Within HSE06-D3(BJ)//r2SCAN+rVV10, the reaction O-H* + Hf(NO3)4 → O-Hf(NO3)3* + HNO3 at a full inhibitor layer of butanethiol (bound by BuSH + OH* → C4H9S* + H2O; 3.3 per nm²), less one molecule per cell, on a-HfO2 (6.7 OH/nm²) (1.19 nm² cell) (remark: not checked against measurements; a higher saddle may lie on the way; an unconfirmed saddle; one patch of a glass that a learned potential made) is found to have a transition-state level, with the zero of energy at the separated reactants of -1.25 eV, an E_a from the adsorbed state of 0.38 eV and a ΔE‡ shift of the TS level by the inhibitor (inhibited − uninhibited, best site on each) of 0.24 eV.